First-principles data

## Sr2ZnCd3Ge2Si2 (space group C2)
LDA results
density of states within about 0.2 eV of the Fermi level: 0.271 states/eV per atom

## CaO8V2Zr (space group I-4m2)
PBEsol results
calculated smallest direct gap: 2.492 eV

## CN6O (space group Pnma), external pressure of 2 GPa
rVV10 results
calculated band gap: 3.31 eV

## PSeTi (space group Immm)
PBEsol results
remark: without LO-TO splitting
highest zone-center phonon: 400 cm⁻¹

## FeV4W3 (space group Im-3m)
OFR2 results
density of states within about 0.4 eV of the Fermi level: 0.627 states/eV per atom

## CCuNTe (space group R3m)
r2SCAN results
electron effective mass: 0.67 electron masses

## AlAs2B4P3 (space group R3m), external pressure of 6 GPa
GFN1-xTB (tight binding) results
volume: 13.5 Å³ per atom

## HfMgZn (space group P4/nmm)
r2SCAN results
density of states within about 0.2 eV of the Fermi level: 0.467 states/eV per atom

## CsTe2V (space group C2/c)
HSE12s results
volume: 44.0 Å³ per atom

## InN5Sc2Y2 (space group Immm)
HSE06 results
lattice constant a: 3.314 Å
lattice constant b: 4.694 Å
lattice constant c: 16.58 Å
density: 5.829 g/cm³
mean distance to the nearest neighbour: 2.302 Å

## AuGaS2 (space group R-3m)
r2SCAN results
hole mass (harmonic mean over directions): 0.551 m_e

## GaIn2N4Sc (space group C2/m), +3% (010) biaxial strain, out-of-plane dimension fixed
DD-RSH-CAM results
calculated band gap: 1.38 eV

## TiCoAgCu (space group F-43m)
EAM (force field) results
lowest optical phonon at the zone centre (negative if imaginary): 155.9 cm⁻¹

## Al2Sc3Zn (space group P4/mmm)
r2SCAN+D3(BJ)+SOC results
density of states within about 0.4 eV of the Fermi level: 0.511 states/eV per atom

## Ta3W5 (space group Cmmm)
HSE06 results
calculated band gap: 0.00 eV

## Ag2ZnSnTe4 (space group I-42m)
PBEsol results
formation energy: -0.15 eV per atom

## AuLuNi4 (space group F-43m)
HSE06 results
density of states within about 0.2 eV of the Fermi level: 0.485 states/eV per atom

## Ba2CaO3S3Zn3 (space group R3)
PBEsol results
formation energy: -1.84 eV per atom

## Br4ClILa2 (space group Amm2)
r2SCAN results
lattice constant a: 9.354 Å
lattice constant b: 4.276 Å
lattice constant c: 13.53 Å
density: 4.665 g/cm³
mean distance to the nearest neighbour: 3.038 Å
shortest distance from Cl to its first shell of neighbours: 2.823 Å

## BiCl6Cs2In (space group Fm-3m)
GW (G0W0 from HSE06) results
calculated band gap: 2.82 eV

## HfSe2 (space group R-3m), +3% biaxial strain in the (0001) plane
HSE06+D3 results
lattice constant a: 3.849 Å
lattice constant c: 19.19 Å
density: 6.806 g/cm³
mean distance to the nearest neighbour: 2.685 Å
shortest distance from Se to its first shell of neighbours: 2.685 Å
longest distance from Se to its first shell of neighbours: 2.685 Å
experiment: unstrained HfSe2 (P-3m1): density = 7.46 g/cm³

## BeHg2O3 (space group Imm2)
PBEsol results
remark: without LO-TO splitting
highest zone-center phonon: 721 cm⁻¹

## Ba2AuAs (space group R-3m)
PBEsol results
electron effective mass: 0.23 electron masses

## PdRb2SeTe (space group Imm2)
r2SCAN results
volume: 32.6 Å³ per atom